Simulation summary

| compound | space group | case | method | remark | calculated smallest direct gap [eV] | measured |
|---|---|---|---|---|---|---|
| Cd2SSe | P-6m2 | - | HSE06 | - | 0.668 | - |
| BiNaTe₂ | I4₁/amd | +6.75% shear strain between [110] and [001] | r²SCAN | doubtful: the cells may differ in a second way, such as a distortion that only some of them made, so their differences needn't come from the stated change | 0.874 | - |
| ordered Hf₀.₇₅Ti₀.₂₅O₂ | P4̄m2 | at 12 GPa | GW (G0W0@PBE) | - | 4.080 | - |
| orthorhombic perovskite calcium titanate | - | -0.5% uniaxial strain along [001] | r²SCAN | - | 2.906 | unstrained CaTiO3 (orthorhombic perovskite, Pnma): smallest direct gap 3.5 eV (Gamma-Gamma, approximate) |
| Pb2ScTaO6 | P4/mmm | on the lattice of Ba2ScTaO6 | PBEsol | - | 2.070 | - |
| CdHg₂S₃ | Cm | - | HSE06 | - | 0.967 | - |
| tetragonal perovskite strontium zirconate | - | -2% uniaxial strain along [110] | PBE0@PBE | - | 6.266 | - |
| Li₄OS | P4̄3m | - | r²SCAN | - | 3.552 | - |
| GeSiN2O | Cm | -3% uniaxial strain along [100], other dimensions held | HSE06@PBE | - | 5.079 | - |
| 3C-SiC | F-43m | - | GW (G0W0@PBE) | - | 5.617 | smallest direct gap 6.0 eV (3C, 298 K) |
| WMoSe4 | - | sheet | HSE06@PBE | doubtful: the step to a band edge, which was taken from another method's bands, may not hold here | 2.094 | - |
| rutile GeO2 | P42/mnm | +0.5% biaxial strain in the (001) plane | GW (G0W0@PBE) | - | 3.564 | unstrained GeO2 (rutile, P42/mnm): band gap 4.68 eV |